Cd substituting for Tl in rhombohedral In1 Li5 Tl1 (R3m) (1 in 4) was studied in DFT (LDA), where its density of states within about 0.4 eV of the Fermi energy equals 0.332 states/eV per atom. The (101) surface of Nb4CoSi (P4/mcc) (3.9 Å film) was studied in AM05, where its work function φ equals 3.86 eV. Within MACE-MPA-0 (machine-learned potential), a (11-20) slab of rhombohedral As2 Ca1 Ga2 (R-3m) (6.1 Å film) is found to have a specific surface energy of 0.66 J/m^2. A two-dimensional crystal of ordered Mg0.5Cd0.5I2 was studied in hybrid DFT (HSE06) (remark: doubtful: it includes the strain energy of another functional's geometry), where its alloy formation energy referenced to the corresponding CdI2 and MgI2 sheets equals 3.490 meV per atom. C substituting for N in BN (F-43m) (1 in 27) was studied in DFT (LDA) (remark: doubtful: it includes the strain energy of another functional's geometry), where its substitution energy E_sub equals 5.26 eV. Within DFT (PBE), the (10-11) surface of BaAg2S2 (P-3m1) (13.5 Å film) is found to have a CBM depth below vacuum of 3.86 eV. A (001) slab of monoclinic Fe1 K1 Se2 (C2/c) (7.8 Å film) was studied in DFT (PBE) (remark: not the ground state), where its spin polarisation of the electronic states near the Fermi level equals -18.45 % and its maximum site-projected spin moment equals 2.172 μ_B. Within DFT (LDA), a (11-20) slab of trigonal Cr1 Se2 Ti1 (P-3m1) (3.6 Å film) is found to have a magnetic moment per atom of 0.89 μB/atom. A (100) slab of orthorhombic As2 Ga1 In2 P1 (Imm2) (6.3 Å film) was studied in DFT (PBE), where its IP equals 4.99 eV. Within PBE+D3, a (10-11) slab of hexagonal diamond (C) (8.7 Å film, hydrogen-capped) (remark: doubtful: it includes the strain energy of another functional's geometry) is found to have an E_surf with the bulk solid and H2 molecules as reference states of -0.887 J/m^2. The (11-20) surface of NbSiC2 (R3m) (9.6 Å film) was studied in DFT (PBEsol), where its specific surface energy equals 1.92 J/m^2. Within DFT (PBE), trigonal Al3 Ga1 N3 P1 (P3m1) is found to have an elastic stiffness constant C33 of 264.7 GPa, an elastic stiffness constant C44 of 70.57 GPa, a ν_VRH of 0.268, a H_V (empirical estimate) of 11.93 GPa, a v_L (polycrystal) of 8.293 km s⁻¹ and a polycrystalline shear wave velocity of 4.672 km s⁻¹. Within DFT (PBEsol), In substituting for Sn in Ti2CSn MAX phase (P63/mmc) (under +1.6% of biaxial strain in the (0001) plane (on the ordered crystal's own axes), 1 in 8) is found to have a lattice parameter a of 3.190 Å, a unit-cell parameter c of 13.55 Å, an average of the 12 shortest interatomic distances from the doping site of 3.073 Å and a ΔV/V (per-atom volumes) of 0.282 %. Within DFT (PBEsol), tetragonal Ce1 Co2 Si2 (I4/mmm) (remark: doubtful) is found to have a density of states within about 0.2 eV of the Fermi energy of 1.168 states/eV per atom. Within DFT (PBE), trigonal B1 Ga1 P2 (P3m1) is found to have a polycrystalline shear wave velocity of 4.615 km s⁻¹ and an elastic Debye temperature θ_D of 601.2 K. Within DFT (PBEsol), a (110) slab of rutile MgF2 (6.5 Å film) is found to have a mean nearest-neighbour distance of 1.930 Å, a z_max − z_min of the slab's atomic positions of 6.105 Å and a shortest interatomic contact of 1.891 Å.